PBEsol gives PbAg<sub>2</sub>Se<sub>2</sub> in P-3m1 (remark: doubtful: the gap is so narrow that the bands may be inverted) an electron effective mass of 0.10 m_e.

r2SCAN predicts that ZnGaAsO in Pca21 has an electron effective mass of 0.10 m_e.

r2SCAN predicts that CsLiTeBr6 in P312 has an electron effective mass of 2.09 m_e.

HSE06 gives KTlCu<sub>2</sub>Br<sub>4</sub> in I222 an electron effective mass of 0.57 m_e.

HSE06 predicts that Cd<sub>3</sub>Zn<sub>4</sub>S<sub>7</sub> in R3m has an electron effective mass of 0.19 m_e.

LDA gives GaAl<sub>6</sub>As<sub>7</sub> in I-4m2 (remark: doubtful) an electron effective mass of 0.29 m_e.

PBEsol predicts that HfN<sub>2</sub>O<sub>6</sub>F<sub>2</sub> in P-3m1 has an electron effective mass of 0.81 m_e.

r2SCAN gives Ga<sub>2</sub>AlPSb<sub>2</sub> in I-4m2 an electron effective mass of 0.20 m_e.